Formula	Case	Functional	Remark	Transition level above valence band of orthorhombic Hf0.5Zr0.5O2 (0/-2) [eV]
V_O near the orthorhombic Hf₀.₅Zr₀.₅O₂(100)/amorphous SiO₂ interface	interface 2, 5.7 Å deep in orthorhombic Hf₀.₅Zr₀.₅O₂, 2 bonds to Hf and 1 to Zr	HISS	one site in one model; the same calculation in HSE06 missed its lab check	5.78